* (20-1)-oriented La3Co2Al3 surface (space group C2/m), top layer a half-occupied layer of La, then La and Al: r²SCAN tensile surface stress averaged over directions 1.0 N/m
* (01-1)-oriented Ge2O3F2 surface (space group P-1), top layer F (out of OF2), then a half-occupied layer of Ge, OF (out of OF2) and O, from the bulk band edges: HSE06 electron affinity 5.6 eV
* Sm3Au3Bi4 (space group I-43d), Bi vacancy: r2SCAN+rVV10 with HSE06 band edges zero phonon line (hole capture at charge 0) 0.49 eV, relaxation energy (hole capture at charge 0) 0.04 eV, emission peak if radiative (hole capture at charge 0) 0.45 eV, emission width at 300 K (hole capture at charge 0) 0.11 eV
* ScCrO3 (space group Pnma), (001) surface, ending in 2 O over O: r2SCAN+U moment within spheres of topmost atoms (Cr) 2.30 μB